Computed values

Q: What does PBEsol give for a 3-atom Mo cluster on hydroxylated α-Al2O3(0001), with 15.3 bridging OH per nm² (unreacted with the surface) (remark: the same calculation in r2SCAN+rVV10 missed its lab check; the flat form isn't level)?
A: The energy of the heaped or upright form less the flat-lying form is -0.03 eV.

Task: estimate the B3LYP-D4/C-PCM result for H₃O⁺-assisted cleavage of the Si–O bond by H₃PO₄ in water for the Si(OH)F₂-OSiH₃ cluster model of SiO₂ (associative route in 1 M pre-associated etchant with 3 extra explicit solvent waters) (remark: this method missed its lab check).
Answer: Gibbs energy change at 25 °C on going from the structure at the foot of the ωB97M-V barrier to the one at its top 49.8 kJ/mol